Calculated properties

Task: estimate the PBEsol on HSE06 geometries result for the Hf$_\text{Al}$–Li$_\text{Al}$ complex in aluminium nitride (charge 0, spin 1/2, about C1 symmetry, nucleus: Al with 4 N at 1.87 to 1.89 Å, 1.89 Å from the atom with the most spin, the higher in isotropic coupling's size of 2 such).
Answer: e²qQ/h of ²⁷Al 3.36 MHz and spin density integrated over the atom's Voronoi cell 0.000 electrons

Q: What does hybrid DFT (HSE06) give for a vacancy of O in rutile TiO2 (P42/mnm) (net spin 1 μB at charge +1 and 2 μB at charge 0) (remark: depends on the cell's size; the host also self-traps holes; such values missed their lab check)?
A: The photoluminescence linewidth at 0 K for recombination of a valence-band hole with the defect in charge state 0 is 0.51 eV.